Formula	Space group	System	Theory	Remark	Result
ordered HfGe$_{0.5}$Si$_{1.5}$N$_4$	Cm, No. 8	-	PBEsol	doubtful	hole eff. mass (directional harmonic avg.) 0.836 m0
KNaTeO3	P3	-	PBE	-	hole eff. mass (directional harmonic avg.) 1.868 m0
SnSi11	C2	-	LDA	doubtful: it relaxed to a cell whose proportions differ from the given one's by over 8%	hole eff. mass (directional harmonic avg.) 0.211 m0
MgZn2CdO4	Pm	-	r²SCAN	-	hole eff. mass (directional harmonic avg.) 0.663 m0; ΔE$_{mix}$ vs. Amm2 MgZn$_3$O$_4$ and Amm2 MgCd$_3$O$_4$ 21.30 meV atom⁻¹
4H-CdI2	P63mc	sheet, 3 layers	PBEsol+D3(BJ)	-	hole eff. mass (directional harmonic avg.) 0.612 m0
ordered Mg$_{0.5}$Zn$_{0.5}$HfO$_3$	R3, No. 146	-	PBEsol	-	hole eff. mass (directional harmonic avg.) 1.585 m0; ΔE$_{mix}$ vs. R3c ZnHfO$_3$ and R3c MgHfO$_3$ 1.102 meV atom⁻¹
PtS$_2$	P-3m1, No. 164	2D form, 1 layer	rev-vdW-DF2	-	hole eff. mass (directional harmonic avg.) 1.808 m0
Sr$_2$BaSi$_6$N$_2$O$_{12}$	P-3, No. 147	-	r²SCAN	-	hole eff. mass (directional harmonic avg.) 2.194 m0; ΔE$_{mix}$ vs. P-3 Ba$_3$Si$_6$N$_2$O$_{12}$ and P-3 Sr$_3$Si$_6$N$_2$O$_{12}$ 3.008 meV atom⁻¹
MgZnBr4	P2/m	-	PBE+D4	-	hole eff. mass (directional harmonic avg.) 1.123 m0
Sr2CaMgF8	I4/mmm	-	LDA	-	hole eff. mass (directional harmonic avg.) 2.056 m0; Γ-point frequency of the computational cell's topmost phonon branch 409.3 1/cm
Sn$_2$ZrPb$_3$O$_9$	Amm2, No. 38	-	LAK	-	hole eff. mass (directional harmonic avg.) 1.023 m0
ordered BiSbS$_{1.5}$Te$_{1.5}$	C2/m, No. 12	2D form, 1 layer	optB88-vdW	-	hole eff. mass (directional harmonic avg.) 0.960 m0
BN	Fmm2, No. 42	-	r²SCAN	-	hole eff. mass (directional harmonic avg.) 0.932 m0
2H-WSSe	-	2D form, 3 layers	r²SCAN+D3(BJ)	-	hole eff. mass (directional harmonic avg.) 1.087 m0
SnSSe	Pm, No. 6	2D form, 1 layer	PBE+D3(BJ)	-	hole eff. mass (directional harmonic avg.) 0.373 m0
ordered CdS$_{0.5}$Te$_{0.125}$Se$_{0.375}$	P3m1, No. 156	-	PBE	-	hole eff. mass (directional harmonic avg.) 0.215 m0; ΔE$_{mix}$ vs. P3m1 Cd$_2$SSe and P3m1 Cd$_2$STe 1.514 meV atom⁻¹
LuAlO3	R3c	-	PBE	doubtful	hole eff. mass (directional harmonic avg.) 1.753 m0
ordered Hf$_{0.5}$Zr$_{0.5}$Sn$_2$S$_4$Se$_2$	Cm, No. 8	-	PBE+D3(BJ)	-	hole eff. mass (directional harmonic avg.) 0.357 m0; ΔE$_{mix}$ vs. P3m1 HfSn$_2$S$_4$Se$_2$ and P3m1 ZrSn$_2$S$_4$Se$_2$ 0.109 meV atom⁻¹
ordered In$_{0.75}$Ga$_{0.25}$Se	Pm, No. 6	2D form, 1 layer	PBE+D3(BJ)	doubtful	hole eff. mass (directional harmonic avg.) 6.526 m0
ordered In$_{0.75}$Ga$_{0.25}$AlO$_3$	R3, No. 146	-	AM05	-	hole eff. mass (directional harmonic avg.) 2.587 m0
ordered SrHf$_{0.5}$Ti$_{0.5}$O$_3$	I4/m, No. 87	-	r²SCAN	doubtful	hole eff. mass (directional harmonic avg.) 1.749 m0
HfSSe	C2/m, No. 12	2D form, 1 layer	r²SCAN+D3(BJ)	-	hole eff. mass (directional harmonic avg.) 0.208 m0
ordered ScAl$_{0.25}$Ga$_{0.75}$O$_3$	R3, No. 146	-	PBE	doubtful	hole eff. mass (directional harmonic avg.) 1.520 m0
Cs$_2$TeSe$_4$	C2/m, No. 12	-	MS2	-	hole eff. mass (directional harmonic avg.) 0.776 m0
SnGeSi4O12	C2	-	PBE	doubtful	hole eff. mass (directional harmonic avg.) 3.211 m0
YScLaSbO$_6$	R3, No. 146	-	PBE	-	hole eff. mass (directional harmonic avg.) 4.077 m0; Γ-point frequency of the computational cell's topmost phonon branch 571.8 1/cm
Al$_3$PN$_2$	Cmc2$_1$, No. 36	-	PBE	doubtful	hole eff. mass (directional harmonic avg.) 1.676 m0
ordered Sb$_2$Se$_{0.5}$Te$_{2.5}$	P2/m, No. 10	2D form, 1 layer	r²SCAN+D3(BJ)	doubtful	hole eff. mass (directional harmonic avg.) 0.545 m0
ordered In$_{0.5}$Al$_{1.5}$O$_3$	R3, No. 146	-	PBE+D3(BJ)	-	hole eff. mass (directional harmonic avg.) 2.248 m0
Cd$_2$ZnMg$_3$S$_3$Se$_3$	P31m, No. 157	-	rSCAN	-	hole eff. mass (directional harmonic avg.) 0.408 m0
ordered Mg$_{0.2}$Zn$_{0.8}$S$_{0.8}$Se$_{0.2}$	R3m, No. 160	-	PBEsol+D3	-	hole eff. mass (directional harmonic avg.) 0.574 m0
Sb$_2$SeSI$_2$	Pmc2$_1$, No. 26	-	r²SCAN+rVV10	doubtful	hole eff. mass (directional harmonic avg.) 0.825 m0